Computed values

crystal & case & functional & remark & result \\
\hline
AlN & Zn dopant on an Al site paired with a Zr dopant on an Al site, charge +1, spin 1/2, about Cs symmetry, nucleus: Al with 4 N at 1.87 to 1.90 Å, 1.9 Å from the atom with the most spin & r2SCAN on HSE06 geometries & - & quadrupole coupling eQVzz/h of ²⁷Al 4.25 MHz; net spin on the atom (in its Voronoi cell) -0.003 electrons \\
sapphire (Al$_2$O$_3$) & Hf dopant on an Al site paired with the O self-interstitial, charge 0, spin 1/2, about C1 symmetry, nucleus: Al with 6 O at 1.83 to 2.03 Å, 1.91 Å from the atom with the most spin & HSE & this charge is never the stable one & quadrupole coupling eQVzz/h of ²⁷Al 4.83 MHz; field-gradient asymmetry η 0.82; net spin on the atom (in its Voronoi cell) -0.004 electrons; net s spin on the atom (in its PAW sphere) -0.001 electrons; net p spin on the atom (in its PAW sphere) -0.002 electrons; net d spin on the atom (in its PAW sphere) -0.001 electrons \\